{"formula": "substrate-free ZrO2 film 6 cation layers thick, cut parallel to the (001) plane of the tetragonal P42/nmc crystal", "case": "indexed with a = 3.6 Å, b = 3.6 Å, c = 5.2 Å, coverage of 2 NH3 per 26 Å² on each surface", "xc": "HSE06 on r2SCAN+rVV10 geometries", "remark": "not checked against measurements; the bare film is only metastable; it may have no barrier to the lower form; sensitive to the arrangement of H; only metastable", "change in ionization potential relative to the bare film (from the bulk VBM, averaged over both surfaces) [eV]": -3.70}
{"formula": "a free-standing (101) film of 8 cation layers cut from polar orthorhombic (Pca21) Hf0.5Zr0.5O2", "case": "polar axis c, Hf and Zr in alternate planes, with 1 × (O replaced by 2 F) on each face per 37 Å² cell", "xc": "r2SCAN+rVV10", "remark": "not checked against measurements; the bare film is only metastable; it may have no barrier to the lower form; only metastable", "change in ionization potential relative to the bare film (from the bulk VBM, averaged over both surfaces) [eV]": 1.77}